Task: estimate the r²SCAN with HSE06 band edges result for a substitutional Li impurity at the Sr site in SrB2S4 [P2_1/c] (remark: further charges may be stable).
Answer: emission width at 300 K (electron capture at charge 0) 0.42 eV

Task: estimate the r²SCAN with HSE06 band edges result for a substitutional Cr impurity at the Zr site in cesium hexafluorozirconate [P-3m1].
Answer: emission width at 300 K (hole capture at charge -1) 0.73 eV

Task: estimate the DD-RSH-CAM result for a substitutional Au impurity at the Hf site in monoclinic hafnium oxide.
Answer: emission width at 300 K (hole capture at charge -2) 0.76 eV

Q: What does r²SCAN with HSE06 band edges give for a substitutional Mg impurity at the Al site in AlScLa2O6 [P2_1/c]?
A: The emission width at 300 K (electron capture at charge 0) is 0.56 eV.